tetragonal BaTiO3 (P4mm), on the r2SCAN structure
functional: G0W0@r2SCAN
computed E$_g$: 3.34 eV
experiment: band gap = 3.3 eV (perovskite, approximate)